First-principles data

When K2Ca2WO6 (C2/m) is calculated with r²SCAN, the m_e* (DOS) is 2.7 m_e, the CB effective density of states at room temperature is 1.1e+20 per cm³, the energy difference between the first and second conduction bands is 0.17 eV, the m_h* is 4.3 m_e, the effective hole mass for density of states calculations is 5.3 m_e and the N_v at room temperature is 3e+20 per cm³.

We ran r²SCAN+rVV10 on C11H13N5O6 (#2) and found that its m_e* (DOS) is 4.3 m_e, its CB effective density of states at room temperature is 2.2e+20 per cm³, its energy difference between the first and second conduction bands is 0.15 eV, its effective hole mass for density of states calculations is 14 m_e, its N_v at room temperature is 1.3e+21 per cm³ and its E(VB) − E(VB−1) is 0.14 eV.

We ran r²SCAN+rVV10 on C22H18O8 (#2) and found that its m_e* (DOS) is 5.4 m_e, its CB effective density of states at room temperature is 3.1e+20 per cm³, its energy difference between the first and second conduction bands is 0.45 eV, its m_h* is 3.9 m_e, its effective hole mass for density of states calculations is 4.4 m_e and its N_v at room temperature is 2.3e+20 per cm³.

We ran r²SCAN+rVV10 on C16H11BrO (#7) and found that its m_e* (DOS) is 2.7 m_e, its CB effective density of states at room temperature is 1.1e+20 per cm³, its energy difference between the first and second conduction bands is 0.00 eV, its m_h* is 2.8 m_e, its effective hole mass for density of states calculations is 3.9 m_e and its N_v at room temperature is 1.9e+20 per cm³.